Calculated properties

1. Al–Cl pair (neutral atoms, isolated), lowest-energy electronic solution found, classical scattering integral over the repulsive part of the pair potential, energy as E$_{CM}$: scalar-relativistic ωB97M-V (remark: not checked against measurements) momentum-transfer cross section (at 100 eV) 3.03 Å², momentum-transfer cross section (at 300 eV) 1.58 Å², momentum-transfer cross section (at 1000 eV) 0.718 Å², momentum-transfer cross section (at 3000 eV) 0.293 Å²
2. PtBr$_2$⁺ + O + 2e⁻ channel in electron ionization of gaseous PtOBr$_2$: B2GP-PLYP-D3(BJ)//ωB97X-D3(BJ) (remark: not checked against measurements; a ground state's spin is unsure) thermochemical threshold energy at 0 K 12.52 eV
3. amorphous Al2O3 with 7.2 OH per nm², reaction O-H* + Mo(PhEt)2 → O-Mo(PhEt)(PhEt·H)* (Mo(PhEt)2 = bis(ethylbenzene)molybdenum) at a full inhibitor layer of aniline (bound by aniline + OH* → C6H6N* + H2O; 4.5 per nm²), 1.11 nm² cell: r²SCAN+rVV10 (remark: not checked against measurements; a structure isn't fully relaxed; a surface atom is drawn up, over an unknown barrier; from a constrained structure, not a true saddle; one patch of a glass that a learned potential made; the slab has a lower form) transition-state energy (relative to the separated reactants) 8.81 eV, shift of the transition-state energy by the inhibitor (inhibited less uninhibited surface, each at its best site) 8.54 eV
4. gas-phase reaction Hf(vinyl)4 → HfH(vinyl)3 + C2H2: r²SCAN-D4//ωB97M-V (remark: not checked against measurements; the saddle lies below the separated products) activation enthalpy at 298 K (one step) 174.0 kJ/mol
5. clean (111) surface of rhodium, O atom (bonded to C, and to Rh of the surface; accepting an H bond from O) of intact adsorbed hexafluoroacetylacetone (enol), coverage 1.01 × 10¹⁴ cm⁻²: RPBE ΔSCF on r²SCAN+rVV10 geometries (remark: not checked against measurements) core-level O 1s binding-energy shift (relative to O bonded to C in gaseous Hhfac, after adding the adsorbate-free surface's work function) -3.32 eV
6. β-Si$_3$N$_4$(0001) slab with 6.0 NH$_2$ and 6.0 NH surface sites per nm², reaction N-SiH2I* + H → N-SiH2* + HI (ligand's removal by a hydrogen atom; following N-H* + SiH2I2 → N-SiH2I* + HI; the grafted Si is bonded to one NH of the surface), simulation box cross-sectional area: 1.50 nm2: transition-state theory on RPBE//r²SCAN+rVV10 (remark: not checked against measurements; the products lie above the transition state; the saddle may be that of another motion) log10 of the rate of crossing the barrier in s⁻¹ (from the gas at 1 Torr, per free site, 100 °C) 5.3, log10 of the rate of crossing the barrier in s⁻¹ (from the gas at 1 Torr, per free site, 200 °C) 5.5, log10 of the rate of crossing the barrier in s⁻¹ (from the gas at 1 Torr, per free site, 300 °C) 5.6
7. orthorhombic titanium ruthenium silicide TiRuSi (Pnma), r2SCAN cell and atomic positions, with c > a > b: HSE06 (remark: its Fermi surface is small, so slight doping could change this greatly) mean Fermi velocity 2.43 ×10⁵ m/s
8. metathesis reaction Al(CH$_3$)$_2$Cl + Si$_2$H$_6$ → AlH(CH$_3$)$_2$ + SiH$_3$SiH$_2$Cl in the gas phase: ωB97X-D3(BJ) Al-Cl distance (reacting bond in the first reactant) 2.11 Å, Al-Cl Mayer bond order (reacting bond in the first reactant) 1.14, Hirshfeld charge on the Al in the first reactant 0.58 e, Si-H distance (reacting bond in the second reactant) 1.49 Å, Si-H Mayer bond order (reacting bond in the second reactant) 0.95, Hirshfeld charge on the Si at the reaction site in the second reactant 0.2 e
9. α-quartz SiO$_2$ (P3$_2$21), Zr–F defect pair (ZrSi–FO), charge +1, C1 symmetry, local vibrational mode: the only one, mainly a stretch of Si-F, in a phonon gap: r²SCAN share of the mode's kinetic energy (on the defect's F) 0.32, share of the mode's kinetic energy (on a Si 1.58 Å from the defect's F) 0.31, share of the mode's kinetic energy (on a nearby O) 0.13, share of the mode's kinetic energy (on a nearby Si) 0.07, angle of the motion from the c axis (for the defect's F) 70 degrees
10. elementary step cyclo[C(CH$_2$)CHCHCHCH]* → cyclo[C(CH$_2$)CCHCHCH]* + H* over Si-terminated PtSi(011) (lattice parameters b < a < c): harmonic transition-state theory on rev-vdW-DF2 (remark: this method missed its lab check on barriers; only an estimate, as no saddle converged) log10 of the forward rate constant in s⁻¹ (200 °C) -1.6, log10 of the forward rate constant in s⁻¹ (300 °C) 1.1, log10 of the forward rate constant in s⁻¹ (400 °C) 3.0, log10 of the backward rate constant in s⁻¹ (300 °C, per site at unit coverages) 3.6, log10 of the reaction probability per collision from the gas (300 °C) 0.0
11. S-site Ga in free-standing 2H-MoS$_2$ single layer: HSE06 (remark: such sites, shapes and spins missed their lab check) net spin moment (charge -1) 2 μB, distance from the Ga atom to its nearest neighbour, Mo (charge -1) 3.11 Å, Bader charge of the Ga atom (charge -1) 0.38 e
12. β-Ga$_2$O$_3$ (C2/m), vacancy–Ge defect pair (VGa–GeGa), charge -1, spin 1/2, on the Ga site with 4 O at a mean 1.84 Å and the Ga site with 4 O at a mean 1.84 Å, about Cs symmetry, nucleus: O with 3 Ga at 1.84 to 1.96 Å, 2.47 Å from the atom with the most spin: PBEsol on HSE06 geometries (remark: this charge is never the stable one) isotropic ¹⁷O hyperfine coupling a -2.63 MHz, axial ¹⁷O hyperfine coupling b (A∥ = a + 2b) -10.7 MHz, quadrupole coupling eQVzz/h of ¹⁷O 5.41 MHz, net spin on the atom (in its Voronoi cell) 0.063 electrons
13. Si (Fd-3m), Ge on Si's site at the 30° Shockley partial, Burgers vector 1/6⟨112⟩, line along ⟨110⟩, glide plane (111), core structure: glide set, with its core atoms paired along the line, one defect per 15.4 Å of line: HSE06 on r²SCAN geometries (remark: the same calculation in r2SCAN missed its lab check) binding energy to the dislocation (positive if they attract, charge 0) 0.06 eV
14. gas-phase reaction TeCl(NHMe) → TeCl + NHMe: CCSD(T)//PBE0-D3(BJ) (remark: not checked against measurements; spin-orbit coupling is treated only roughly) bond dissociation enthalpy at 298 K 217.0 kJ/mol
15. amorphous SiO2 between W(110) electrodes with 1.8 more O per nm², O atom (bonded to 2 Si at 1.60 to 1.61 Å with an angle of 146°; 5.0 Å into the amorphous SiO2 from the electrode's outer plane) in a stack: LAK ΔSCF on r²SCAN geometries (remark: atoms' shifts narrowly missed their lab check; one small model of the interface; the stack has a lower, rebuilt form; the shift's zero is unsure by a few tenths of an eV) core-level O 1s binding-energy shift (relative to the mean line 3 to 5.5 Å from the metal in the amorphous SiO2) 0.29 eV
16. amorphous In-Ga-Zn oxide (In:Ga:Zn = 1:3:2), O atom (bonded to 1 Ga and 4 Zn; to 4 Zn without the defect; 3.57 Å from the defect) at interstitial H (charge -1; as H on metal; nearest metals Zn at 1.6 Å, Ga at 2.2 Å, Zn at 2.7 Å, Ga at 2.9 Å and In at 3.0 Å): r²SCAN (remark: not checked against measurements; a learned potential made the glass; usually not the lowest form at this charge; without the cell's charged background, about 0.2 eV higher per unit of positive charge; with the core hole its sign may differ) initial-state O 1s binding-energy shift (relative to its element's mean in the defect-free film) -0.57 eV, initial-state O 1s binding-energy shift (relative to the same atom without the defect) 0.09 eV